acid hydrolysis of the Y–O bond in the Y2O3 cluster model Y(OH)F(H2O)-OY(OH)2(H2O) by aqueous H3O⁺, microsolvated by 3 additional H2O, c(etchant) = 1 mol/L, bond hydrolysis / LC-ωPBE-D3(BJ)/SMD//B3LYP-D4 (remark: this method missed its lab check; the change with temperature is unreliable; the metal has fewer neighbors than in many solids, so may react far more easily than its film; the metal may hold too few waters; ωB97M-V's barriers on metals are below measured ones; forms with a further bridge, which can be much lower, were left out) / log10 of the Eyring rate per bond in s⁻¹ (80 °C, 1 mol/L of etchant): 5.8 / log10 of the Eyring rate per bond in s⁻¹ (160 °C, 1 mol/L of etchant): 6.9
the aqueous cleavage of the Ge-H bond of Ge(GeH3)3-H (a cluster model of germanium) by HF, 3 further explicit waters, etchant at 1 mol/L, direct path with no adduct / r2SCAN-D4/SMD//B3LYP-D4 (remark: this method missed its lab check; the change with temperature is unreliable; ωB97M-V's barriers for Ge and SiGe are far above those from measured etch rates) / log10 of the Eyring rate per bond in s⁻¹ (80 °C, 1 mol/L of etchant): -8.3
breaking of the silicon-silicon bond in SiH2(OH)-SiH2OH (a molecular model of silicon) by the OH⁻ ion in water, plus 3 explicit H2O, etchant conc. 1 M, proceeding associatively / r2SCAN-D4/SMD//B3LYP-D4 (remark: this method missed its lab check; the change with temperature is unreliable) / log10 of the Eyring rate per bond in s⁻¹ (80 °C, 1 mol/L of etchant): 3.9
F⁻-induced Si–N bond scission in Si(NH2)3-N(SiH3)2 (a cluster representing silicon nitride) in water, plus 3 explicit H2O, etchant conc. 1 M, proceeding associatively / r2SCAN-D4/SMD//B3LYP-D4 (remark: this method missed its lab check; the change with temperature is unreliable; ωB97M-V's Si-N barriers are far below those from measured etch rates) / log10 of the Eyring rate per bond in s⁻¹ (80 °C, 1 mol/L of etchant): 0.3
wet-etch step in which aqueous F⁻ breaks the Ge-H bond of the germanium model cluster Ge(GeH3)2(OH)-H, explicit solvation by 3 extra waters, 1 molar etchant, direct channel, not via an adduct / PBE0-D3(BJ)/SMD//B3LYP-D4 (remark: this method missed its lab check; the change with temperature is unreliable; rough, as its top isn't a saddle; ωB97M-V's barriers for Ge and SiGe are far above those from measured etch rates) / log10 of the Eyring rate per bond in s⁻¹ (80 °C, 1 mol/L of etchant): -10.3
aqueous cleavage of the Ge-O bond of Ge(OH)3-OSiH3 (a cluster model of SiGe's oxide) by H2O2 (keeping its O-O bond), plus 3 explicit H2O, etchant conc. 1 M, proceeding associatively / LC-ωPBE-D3(BJ)/SMD//B3LYP-D4 (remark: this method missed its lab check; the change with temperature is unreliable) / log10 of the Eyring rate per bond in s⁻¹ (80 °C, 1 mol/L of etchant): -0.2
the aqueous cleavage of the Si-N bond of SiCl(OH)2-NHSiH3 (a cluster model of nitride with leftover Cl) by F⁻, 3 further explicit waters, etchant at 1 mol/L, associative path / DLPNO-CCSD(T)/CBS//B3LYP-D4 plus ωB97M-V/SMD solvation (remark: this method missed its lab check; the change with temperature is unreliable; a lower path may exist; ωB97M-V's Si-N barriers are far below those from measured etch rates) / log10 of the Eyring rate per bond in s⁻¹ (80 °C, 1 mol/L of etchant): -0.2
aqueous cleavage of the Si-O bond of Si(OH)2F-OSiH3 (a cluster model of SiO2) by water (helped by NH4⁺), plus 3 explicit H2O, etchant conc. 1 M, proceeding associatively / PBE0-D3(BJ)/SMD//B3LYP-D4 (remark: this method missed its lab check; the change with temperature is unreliable) / log10 of the Eyring rate per bond in s⁻¹ (80 °C, 1 mol/L of etchant): 2.3
aqueous-phase scission of the Si-C linkage by H3PO4 in the SiF3-CH3 cluster representing a low-κ SiCOH dielectric, plus 3 explicit H2O, etchant conc. 1 M, proceeding associatively / ωB97M-V/C-PCM//B3LYP-D4 (remark: this method missed its lab check; the change with temperature is unreliable) / log10 of the Eyring rate per bond in s⁻¹ (80 °C, 1 mol/L of etchant): -13.0 / log10 of the Eyring rate per bond in s⁻¹ (160 °C, 1 mol/L of etchant): -10.2
H3O⁺-assisted HF attack on SiH2(OH)–OSiH3 (molecular model of hydrogen silsesquioxane) in water with cleavage of the Si–O bond, associative mechanism, 3 additional explicit waters, preformed etchant complex at 1 mol/L / LC-ωPBE-D3(BJ)/SMD//B3LYP-D4 (remark: this method missed its lab check; the change with temperature is unreliable) / log10 of the Eyring rate per bond in s⁻¹ (80 °C, 1 mol/L of preassociated etchant): 2.3
aqueous oxidation of the Si-Si bond of SiH(SiH3)2-SiH3 (a cluster model of silicon) by H2O2 with H3O⁺, extra explicit H2O: 3, etchant: 1 M and preassociated, oxidation: single-step / LC-ωPBE-D3(BJ)/SMD//B3LYP-D4 (remark: this method missed its lab check; the change with temperature is unreliable) / log10 of the Eyring rate per bond in s⁻¹ (80 °C, 1 mol/L of preassociated etchant): -13.0
the aqueous oxidation of the Si-Si bond of SiH2(SiH3)-SiH3 (a cluster model of silicon) by Cl2, 3 further explicit waters, etchant at 1 mol/L, one-step oxidation / r2SCAN-D4/SMD//B3LYP-D4 (remark: this method missed its lab check; the change with temperature is unreliable) / log10 of the Eyring rate per bond in s⁻¹ (80 °C, 1 mol/L of etchant): -0.2
GeH(OH)2-SiH3 + H2O2 reaction in water (Ge–Si bond oxidation, cluster model of SiGe), 3 more waters included explicitly, 1 mol dm⁻³ etchant, oxidation proceeds stepwise / r2SCAN-D4/SMD//B3LYP-D4 (remark: this method missed its lab check; the change with temperature is unreliable; ωB97M-V's barriers for Ge and SiGe are far above those from measured etch rates) / log10 of the Eyring rate per bond in s⁻¹ (80 °C, 1 mol/L of etchant): 0.7
the aqueous oxidation of the Ge-H bond of GeH2(GeH3)-H (a cluster model of germanium) by H2O2, 3 further explicit waters, etchant at 1 mol/L, one-step oxidation / PBE0-D3(BJ)/SMD//B3LYP-D4 (remark: this method missed its lab check; the change with temperature is unreliable; B3LYP-D4 and ωB97M-V disagree, so the saddle may be misplaced; ωB97M-V's barriers for Ge and SiGe are far above those from measured etch rates) / log10 of the Eyring rate per bond in s⁻¹ (80 °C, 1 mol/L of etchant): -7.9
Ge–Ge scission by F⁻ in aqueous media (germanium modeled as the GeH(GeH3)F–GeH3 cluster), plus 3 explicit H2O, etchant conc. 1 M, proceeding associatively / LC-ωPBE-D3(BJ)/SMD//B3LYP-D4 (remark: this method missed its lab check; the change with temperature is unreliable; ωB97M-V's barriers for Ge and SiGe are far above those from measured etch rates) / log10 of the Eyring rate per bond in s⁻¹ (80 °C, 1 mol/L of etchant): -10.1
the aqueous cleavage of the Si-O bond of Si(OH)2F-OSi(OH)3 (a cluster model of SiO2) by H2PO4⁻, 3 further explicit waters, etchant at 1 mol/L, associative path / PBE0-D3(BJ)/SMD//B3LYP-D4 (remark: this method missed its lab check; the change with temperature is unreliable) / log10 of the Eyring rate per bond in s⁻¹ (80 °C, 1 mol/L of etchant): 4.5 / log10 of the Eyring rate per bond in s⁻¹ (160 °C, 1 mol/L of etchant): 5.7
the aqueous cleavage of the Al-O bond of Al(OH)2(H2O)-OSi(OH)3 (a cluster model of a silicate of Al) by HF2⁻, 3 further explicit waters, etchant at 1 mol/L, a path on which the metal first binds the new group / r2SCAN-D4/SMD//B3LYP-D4 (remark: this method missed its lab check; the change with temperature is unreliable; the metal has fewer neighbors than in many solids, so may react far more easily than its film; the metal may hold too few waters; ωB97M-V's barriers on metals are below measured ones; forms with a further bridge, which can be much lower, were left out) / log10 of the Eyring rate per bond in s⁻¹ (80 °C, 1 mol/L of etchant): 5.8
aqueous-phase scission of the Si-O linkage by HF in the Si(CH3)2(OH)-OSi(OH)3 cluster representing a low-κ SiCOH dielectric, plus 3 explicit H2O, etchant conc. 1 M, proceeding associatively / r2SCAN-D4/SMD//B3LYP-D4 (remark: this method missed its lab check; the change with temperature is unreliable) / log10 of the Eyring rate per bond in s⁻¹ (80 °C, 1 mol/L of etchant): -0.2
Ge–Ge oxidation in GeF3–GeH3 (Ge cluster model) by CH3CO3H(aq), 3 more waters included explicitly, 1 mol dm⁻³ etchant, oxidation proceeds stepwise / ωB97M-V/C-PCM//B3LYP-D4 (remark: this method missed its lab check; the change with temperature is unreliable; B3LYP-D4 and ωB97M-V disagree, so the saddle may be misplaced; ωB97M-V's barriers for Ge and SiGe are far above those from measured etch rates) / log10 of the Eyring rate per bond in s⁻¹ (80 °C, 1 mol/L of etchant): -0.2
reaction of H3PO4 with the Si(OH)2O(SiH2O) ring (a cluster representing strained SiO2) in water that breaks the Si–O bond of Si(OH)2-O, plus 3 explicit H2O, etchant conc. 1 M, proceeding associatively / ωB97M-V/C-PCM//B3LYP-D4 (remark: this method missed its lab check; the change with temperature is unreliable) / log10 of the Eyring rate per bond in s⁻¹ (80 °C, 1 mol/L of etchant): 8.4 / log10 of the Eyring rate per bond in s⁻¹ (160 °C, 1 mol/L of etchant): 7.2
the aqueous cleavage of the Si-Si bond of SiH3-SiH3 (a cluster model of silicon) by two HF, 3 further explicit waters, etchant at 1 mol/L, its parts already together, direct path with no adduct / LC-ωPBE-D3(BJ)/SMD//B3LYP-D4 (remark: this method missed its lab check; the change with temperature is unreliable) / log10 of the Eyring rate per bond in s⁻¹ (80 °C, 1 mol/L of preassociated etchant): -8.0
aqueous oxidation of the Si-Si bond of SiH(GeH3)2-SiH3 (a cluster model of SiGe) by HO2⁻, 3 more waters included explicitly, 1 mol dm⁻³ etchant, oxidation proceeds stepwise / PBE0-D3(BJ)/SMD//B3LYP-D4 (remark: this method missed its lab check; the change with temperature is unreliable) / log10 of the Eyring rate per bond in s⁻¹ (80 °C, 1 mol/L of etchant): 4.0
the aqueous cleavage of the P-O bond of PO(OH)2-OSi(OH)3 (a cluster model of phosphosilicate glass) by water (helped by H3PO4), 3 further explicit waters, etchant at 1 mol/L, associative path / LC-ωPBE-D3(BJ)/SMD//B3LYP-D4 (remark: this method missed its lab check; the change with temperature is unreliable) / log10 of the Eyring rate per bond in s⁻¹ (80 °C, 1 mol/L of etchant): -3.5 / log10 of the Eyring rate per bond in s⁻¹ (160 °C, 1 mol/L of etchant): -2.7
SiF3-GeH3 + H2O2 reaction in water (Si–Ge bond oxidation, cluster model of SiGe), 3 more waters included explicitly, 1 mol dm⁻³ etchant, oxidation proceeds stepwise / ωB97M-V/C-PCM//B3LYP-D4 (remark: this method missed its lab check; the change with temperature is unreliable; ωB97M-V's barriers for Ge and SiGe are far above those from measured etch rates) / log10 of the Eyring rate per bond in s⁻¹ (80 °C, 1 mol/L of etchant): 1.2
aqueous cleavage of the Si-H bond of Si(SiH3)(PH2)(OH)-H (a cluster model of silicon with phosphorus) by OH⁻, plus 3 explicit H2O, etchant conc. 1 M, proceeding associatively / PBE0-D3(BJ)/SMD//B3LYP-D4 (remark: this method missed its lab check; the change with temperature is unreliable) / log10 of the Eyring rate per bond in s⁻¹ (80 °C, 1 mol/L of etchant): 3.8
the aqueous cleavage of the Si-N bond of Si(NH2)F2-N(SiH3)2 (a cluster model of silicon nitride) by OH⁻, 3 further explicit waters, etchant at 1 mol/L, associative path / LC-ωPBE-D3(BJ)/SMD//B3LYP-D4 (remark: this method missed its lab check; the change with temperature is unreliable; ωB97M-V's Si-N barriers are far below those from measured etch rates) / log10 of the Eyring rate per bond in s⁻¹ (80 °C, 1 mol/L of etchant): 3.4
Si–O bond-breaking step in the wet etching of SiO2 (modeled by the Si(OH)3-OSi(OH)3 cluster) by CH3COOH(aq), plus 3 explicit H2O, etchant conc. 1 M, proceeding associatively / ωB97M-V/C-PCM//B3LYP-D4 (remark: this method missed its lab check; the change with temperature is unreliable) / log10 of the Eyring rate per bond in s⁻¹ (80 °C, 1 mol/L of etchant): 0.4
neutral Ga–N bond hydrolysis in Ga(OH)2(H2O)–NHGa(OH)2(H2O) (GaN cluster model) in water, hydrolyzed in pure water, 3 more waters included explicitly / LC-ωPBE-D3(BJ)/SMD//B3LYP-D4 (remark: this method missed its lab check; the change with temperature is unreliable; the metal has fewer neighbors than in many solids, so may react far more easily than its film; the metal may hold too few waters; ωB97M-V's barriers on metals are below measured ones; forms with a further bridge, which can be much lower, were left out) / log10 of the Eyring rate per bond in s⁻¹ (80 °C, in pure water): 2.6 / log10 of the Eyring rate per bond in s⁻¹ (160 °C, in pure water): 3.0
the aqueous cleavage of the Ge-O bond of GeCl(OH)2-OGeH3 (a cluster model of GeO2) by water, 3 further explicit waters, in pure water, associative path / PBE0-D3(BJ)/SMD//B3LYP-D4 (remark: this method missed its lab check; the change with temperature is unreliable) / log10 of the Eyring rate per bond in s⁻¹ (80 °C, in pure water): 7.0 / log10 of the Eyring rate per bond in s⁻¹ (160 °C, in pure water): 6.5
H3PO4-mediated hydrolytic scission of the Si–O bond in aqueous Si(OH)3-OGa(OH)2(H2O) (a molecular model of gallium silicate), plus 3 explicit H2O, etchant conc. 1 M, proceeding associatively / r2SCAN-D4/SMD//B3LYP-D4 (remark: this method missed its lab check; the change with temperature is unreliable; the metal has fewer neighbors than in many solids, so may react far more easily than its film; the metal may hold too few waters; forms with a further bridge, which can be much lower, were left out) / log10 of the Eyring rate per bond in s⁻¹ (80 °C, 1 mol/L of etchant): 1.4 / log10 of the Eyring rate per bond in s⁻¹ (160 °C, 1 mol/L of etchant): 3.5
aqueous cleavage of the Zn-O bond of Zn(OH)(H2O)2-OZn(OH)(H2O)2 (a cluster model of an oxide of In, Ga, Zn or Sn, such as IGZO or ITO) by two HF, via initial addition of the incoming ligand to the metal, 1 M etchant as a preformed complex, 3 added explicit waters / PBE0-D3(BJ)/SMD//B3LYP-D4 (remark: this method missed its lab check; the change with temperature is unreliable; the metal has fewer neighbors than in many solids, so may react far more easily than its film; the metal may hold too few waters; ωB97M-V's barriers on metals are below measured ones; forms with a further bridge, which can be much lower, were left out) / log10 of the Eyring rate per bond in s⁻¹ (80 °C, 1 mol/L of preassociated etchant): 7.2
Si-N bond breaking by HF(aq) plus H3O⁺(aq) in SiCN modeled as a Si(NH2)3-N(CH3)SiH3 cluster, associative mechanism, 3 additional explicit waters, preformed etchant complex at 1 mol/L / PBE0-D3(BJ)/SMD//B3LYP-D4 (remark: this method missed its lab check; the change with temperature is unreliable; probably overstates the barrier, as another protonated group would leave first; a lower path may exist; ωB97M-V's Si-N barriers are far below those from measured etch rates) / log10 of the Eyring rate per bond in s⁻¹ (80 °C, 1 mol/L of preassociated etchant): 6.6